rearranged form of amorphous HfO2 with F, then modified (O replaced by 2 F: 3.3 per nm²), recoil ejection of HfF from the surface, single trajectory, 15.9 eV kick to the whole HfF group along the outward normal (6 Hf-F surface bonds, Hf 1.82 Å below the topmost atom), 1.19 nm² cell at 0 K, fragment taken as the kicked atoms with the ligands they carried, less any lost on the way
functional: r2SCAN molecular dynamics
remark: may be off, as the trajectory didn't conserve energy well; a learned potential made the glass
m_sph of the departing fragment at t = 14.51 fs: 0.00 μ_B
m_sph of the departing fragment at t = 26.91 fs: 0.00 μ_B
m_sph of the departing fragment at t = 43.34 fs: 0.00 μ_B
m_sph of the departing fragment at t = 65.4 fs: 0.00 μ_B
m_sph of the departing fragment at t = 89.78 fs: 0.00 μ_B
m_sph of the departing fragment at t = 115.8 fs: 0.00 μ_B

initially bare Si(100), with buckled dimers (p(2×2)), then modified (added Cl: 8.5 per nm²), recoil ejection of Cl from the surface, kick along the outward normal to the Cl atom, which has 1 Cl-Si bond to the surface and is outermost, 1.18 nm² cell at 0 K, one trajectory after a recoil of 4.509 eV, the departing fragment being the kicked atoms with any ligands that hung on them, less any that have broken away
functional: r2SCAN molecular dynamics
remark: may be off, as the trajectory didn't conserve energy well
m_sph of the departing fragment at t = 10.49 fs: 0.00 μ_B
m_sph of the departing fragment at t = 23.27 fs: 0.00 μ_B
m_sph of the departing fragment at t = 39.39 fs: 0.00 μ_B
m_sph of the departing fragment at t = 105.2 fs: 0.06 μ_B
m_sph of the departing fragment at t = 176.65 fs: 0.05 μ_B
m_sph of the departing fragment at t = 243.97 fs: 0.10 μ_B